Compound & System & Functional & Remark & Result \\
\hline
clean wz-ZnO(10-10) surface & surface Zn atom (bonded to 3 O, and to N of the adsorbate; 0.1 Å above the adsorbate-free surface's top heavy atom) beside the adsorbed product of the step SiMe3(NMe2) → SiMe3* + NMe2*, at a coverage of 0.75/nm² & PBEsol ΔSCF on r2SCAN+rVV10 geometries & its lab check passed, but had no case like this; the product may have lower forms & Zn 2p3/2 core-level shift with respect to the substrate line -0.06 eV \\
bare amorphous InGaZnO4 & surface Zn atom (bonded to 3 O, and to S of the adsorbate; 1.5 Å below the adsorbate-free surface's top heavy atom; one of 2 alike) beside reacted H2S (split into SH (on Zn) and H (on O)), coverage 0.86 per nm² & r2SCAN ΔSCF on r2SCAN+rVV10 geometries & its lab check passed, but had no case like this; one small patch, and a learned potential made the glass; other products may be lower & Zn 2p3/2 core-level shift with respect to the substrate line 0.27 eV; Zn 2p3/2 CLS in the initial-state approximation, relative to the substrate peak 0.31 eV; final-state (screening) contribution to the Zn 2p3/2 binding energy shift from the substrate line -0.04 eV \\